DFT results

orthorhombic Be3 Fe1 [Pmmn, No. 59] was studied in DFT (r2SCAN), where its cell volume per atom equals 8 Å3/atom.
Within r²SCAN+rVV10, monoclinic Ni2 S4 Zr1 [P2/m, No. 10] is found to have a cell volume per atom of 17 Å3/atom.
cubic Cu2Te was studied in r²SCAN+rVV10, where its cell volume per atom equals 19 Å3/atom.
Within r²SCAN+rVV10, tetragonal F1 Ir1 S1 [P41, No. 76] is found to have a cell volume per atom of 15 Å3/atom.
Within r²SCAN+rVV10, monoclinic Sc2 Si1 Te5 [C2/m, No. 12] is found to have a cell volume per atom of 31 Å3/atom.
Within DFT (r2SCAN), monoclinic Cu1 Ga1 O3 [C2/c, No. 15] is found to have a cell volume per atom of 11 Å3/atom.
triclinic Cs4 F6 Mn1 O18 Tc3 W4 [P1, No. 1] was studied in r²SCAN+U, where its cell volume per atom equals 16 Å3/atom.
Within DFT (r2SCAN), rhombohedral Ir1 O6 Y3 [R-3, No. 148] is found to have a cell volume per atom of 13 Å3/atom.
Within DFT (r2SCAN), trigonal I1 O6 Sc1 Sr1 [P312, No. 149] is found to have a cell volume per atom of 14 Å3/atom.
Within DFT (r2SCAN), orthorhombic Ba2 Ga1 Se3 [Cmce, No. 64] is found to have a cell volume per atom of 35 Å3/atom.
Cr3Ni3Pd [Imm2] was studied in DFT (r2SCAN), where its cell volume per atom equals 12 Å3/atom.
Within r²SCAN+rVV10, orthorhombic As1 In1 Se3 [Pnma, No. 62] is found to have a cell volume per atom of 27 Å3/atom.
trigonal B1 Ni1 O4 Y1 [P-3m1, No. 164] was studied in r²SCAN+U, where its cell volume per atom equals 10 Å3/atom.
tetragonal Se5 Y2 Zn2 [I-4m2, No. 119] was studied in r²SCAN+rVV10, where its cell volume per atom equals 26 Å3/atom.
orthorhombic C1 Mn1 V1 [Pmn21, No. 31] was studied in DFT (r2SCAN), where its cell volume per atom equals 11 Å3/atom.
Within r²SCAN+rVV10, monoclinic Ag1 Bi4 Ga1 Sn2 [P21/m, No. 11] is found to have a cell volume per atom of 30 Å3/atom.